DFT results

Formula & Symmetry & System & Functional & Remark & Result \\
\hline
monoclinic hafnium oxide & P2₁/c, #14 & Ti(Hf)–Zr(Hf) complex, charge +1, spin 1/2, about C1 symmetry, nucleus: O with 3 Hf at 2.03 to 2.19 Å, 2.76 Å from the atom with the most spin & PBEsol on HSE06 geometries & the sign means little, as η is near 1 & quadrupole coupling eQVzz/h of ¹⁷O -1.27 MHz \\
hafnon (hafnium silicate) & - & Si(Hf)–Ti(Hf) complex, charge +1, spin 1/2, about C1 symmetry, nucleus: O with 1 Si at 1.56 Å and 1 Hf at 2.01 Å, 2.63 Å from the atom with the most spin & r²SCAN on HSE06 geometries & - & quadrupole coupling eQVzz/h of ¹⁷O -3.01 MHz; net spin on the atom (in its Voronoi cell) 0.076 electrons \\
corundum (alumina) & - & Ca(Al)–Ge(Al) complex, charge -1, spin 1/2, about C3 symmetry, nucleus: O with 4 Al at 1.82 to 2.00 Å, 4.23 Å from the atom with the most spin, mean of 3 alike & r²SCAN on HSE06 geometries & this charge is never the stable one & quadrupole coupling eQVzz/h of ¹⁷O 2.06 MHz; net spin on the atom (in its Voronoi cell) 0.005 electrons \\
ZnO & - & technetium on the zinc site, charge +2, spin 1/2, about Cs symmetry, nucleus: O with 3 Zn at 2.02 Å and 1 Tc at 2.09 Å, 2.09 Å from the atom with the most spin & PBEsol on HSE06 geometries & the ground state is unsure & quadrupole coupling eQVzz/h of ¹⁷O -1.75 MHz; net spin on the atom (in its Voronoi cell) 0.043 electrons \\
ordered Hf₀.₅Zr₀.₅O₂ & Pc, #7 & W(Hf)–Va(O) complex, polar orthorhombic phase, Hf and Zr in alternate (001) planes, charge -1, spin 1/2, on the O site with 1 Hf and 2 Zr at a mean 2.11 Å, about C1 symmetry, nucleus: O with 2 Zr at 2.02 to 2.19 Å and 1 Hf at 2.11 Å, 3.56 Å from the atom with the most spin & r²SCAN on HSE06 geometries & this charge is never the stable one; the ground state is unsure & quadrupole coupling eQVzz/h of ¹⁷O 1.28 MHz; net spin on the atom (in its Voronoi cell) 0.017 electrons \\
cubic yttrium oxide & Ia3̄, #206 & F(O)–N(O) complex, charge -1, spin 1/2, about C1 symmetry, nucleus: O with 4 Y at 2.21 to 2.29 Å, 2.25 Å from the atom with the most spin & PBEsol on HSE06 geometries & this charge is never the stable one; the sign means little, as η is near 1 & quadrupole coupling eQVzz/h of ¹⁷O 0.80 MHz \\
cubic indium oxide & - & Cr(In) defect, charge +2, spin 1/2, on the In site with 6 O at a mean 2.19 Å, about C2 symmetry, nucleus: O with 1 Cr at 1.82 Å and 3 In at 2.32 to 2.36 Å, 1.82 Å from the atom with the most spin, mean of 2 alike & DD-PBE0 on HSE06 geometries & the sign means little, as η is near 1 & quadrupole coupling eQVzz/h of ¹⁷O 3.64 MHz \\
m-zirconia & - & C(O)–Si(Zr) complex, charge +3, spin 1/2, on the O site with 3 Zr at a mean 2.09 Å, about C1 symmetry, nucleus: O with 1 Si at 1.74 Å and 3 Zr at 2.21 to 2.46 Å, 2.63 Å from the atom with the most spin & r²SCAN on HSE06 geometries & - & quadrupole coupling eQVzz/h of ¹⁷O -2.57 MHz; net spin on the atom (in its Voronoi cell) 0.018 electrons \\